When orthorhombic iron carbide (010) deposited on cubic gold(111) is calculated with r2SCAN+rVV10, the work of interfacial separation is 3.40 J/m2, the closest atomic contact across the interface is 2.59 Å and the contact potential is -0.998 eV.

When orthorhombic germanium selenide (100) deposited on orthorhombic AgCu2PS4(010) is calculated with r2SCAN+rVV10, the work of interfacial separation is 0.292 J/m2, the closest atomic contact across the interface is 3.14 Å and the interfacial dipole energy is 0.0300 eV.

When Fe(110) on GeO2(110) (rutile structure) is calculated with r2SCAN+rVV10 (remark: this method failed a lab check: a work of adhesion's change between two substrates), the work of separation (WoS) is 1.96 J/m2, the adhesion work (no more than twice the surface energy of the metal) is 1.96 J/m2 and the contact angle is 108 °.

We ran r2SCAN+rVV10 on orthorhombic Ca3SiO(100) deposited on cubic gallium phosphide (110) and found that its work of interfacial separation is 1.31 J/m2, its closest atomic contact across the interface is 2.25 Å and its interfacial dipole energy is -2.88 eV.

We ran r2SCAN+rVV10 on monoclinic Ag2SiS3(001) deposited on cubic boron phosphide (110), lattice match 2 and found that its work of interfacial separation is 0.842 J/m2, its closest atomic contact across the interface is 2.02 Å and its interfacial dipole energy is -0.669 eV.

When Pnma NiSi(001) on Pm-3m KHgF3(100) is calculated with r2SCAN+rVV10 (remark: this method failed a lab check: work of separation), the work of interfacial separation is 3.30 J/m2.

When cubic Bi12GeO20(100) deposited on cubic gallium nitride (100) is calculated with r2SCAN+rVV10, the work of interfacial separation is 2.93 J/m2, the closest atomic contact across the interface is 1.84 Å and the interfacial dipole energy is -4.00 eV.

We ran r2SCAN+rVV10 on tetragonal strontium orthotitanate (001) deposited on tetragonal Ga2AsP(100) [zincblende (110)], lattice match 2 and found that its work of interfacial separation is 0.942 J/m2, its closest atomic contact across the interface is 1.89 Å and its interfacial dipole energy is -3.02 eV.

We ran r2SCAN+rVV10 on cubic aluminum phosphide (110) deposited on tetragonal silver gallium telluride (101) and found that its work of interfacial separation is 0.692 J/m2, its closest atomic contact across the interface is 2.37 Å and its interfacial dipole energy is 0.0873 eV.

When tetragonal pentatungsten trisilicide (100) deposited on monoclinic scandium tantalate (010) is calculated with r2SCAN+rVV10 (remark: this method failed a lab check: work of separation), the work of interfacial separation is 1.59 J/m2.

When P-3m1 Ge2As2Te5(0001) on I4/mmm BaO2(110) is calculated with r2SCAN+rVV10, the work of interfacial separation is 0.370 J/m2, the closest atomic contact across the interface is 3.49 Å and the interfacial dipole energy is 0.897 eV.

We ran r2SCAN+rVV10 on Sn(100) on HfC(001) (rock salt structure) and found that its work of separation (WoS) is 1.34 J/m2, its adhesion work (no more than twice the surface energy of the metal) is 1.19 J/m2, its contact angle is 0 ° and its interfacial separation is 2.52 Å.

When P63/mmc MoSe2(0001) on R-3m NaInSe2(11-20) is calculated with r2SCAN+rVV10, the work of interfacial separation is 0.291 J/m2, the closest atomic contact across the interface is 3.40 Å and the interfacial dipole energy is 0.0816 eV.

When Rh(001) on MgTiO3(0001) (ilmenite structure) is calculated with r2SCAN+rVV10 (remark: this method failed a lab check: a work of adhesion's change between two substrates), the work of separation (WoS) is 1.09 J/m2, the adhesion work (no more than twice the surface energy of the metal) is 1.09 J/m2 and the contact angle is 130 °.

We ran r2SCAN+rVV10 on R-3m NaHoS2(0001) on Pn-3m SiC2N4(110), fit 2 and found that its work of interfacial separation is 0.0282 J/m2, its closest atomic contact across the interface is 2.35 Å and its interfacial dipole energy is -2.15 eV.

We ran r2SCAN+rVV10 on tetragonal indium(101) deposited on hexagonal zirconium(10-11), lattice match 4 and found that its work of interfacial separation is 2.82 J/m2, its closest atomic contact across the interface is 3.11 Å and its contact potential is 0.0989 eV.